{"formula": "InZnAgSe3", "sg": "Cm, No. 8", "xc": "r2SCAN+rVV10", "formation energy [eV/atom]": -0.59}
{"formula": "SrNi4Si", "sg": "Pmma", "xc": "r2SCAN", "formation energy [eV/atom]": -0.29}
{"formula": "Ge3SiTe5", "sg": "P21/c, No. 14", "xc": "r2SCAN+rVV10", "formation energy [eV/atom]": -0.06}
{"formula": "PtGeO3", "sg": "Pmma, No. 51", "case": "without spin polarization", "xc": "r2SCAN", "formation energy [eV/atom]": -1.10}
{"formula": "Y2MgSiO6", "sg": "P21/c", "xc": "r2SCAN+U", "formation energy [eV/atom]": -3.54}
{"formula": "GaGe3Sb", "sg": "Imma, No. 74", "xc": "r2SCAN+rVV10", "formation energy [eV/atom]": 0.01}
{"formula": "Pt3Se2", "sg": "P21/c, No. 14", "xc": "r2SCAN+rVV10", "formation energy [eV/atom]": -0.29}
{"formula": "MoScO4F", "sg": "Pnma, No. 62", "xc": "HSE06", "formation energy [eV/atom]": -2.86}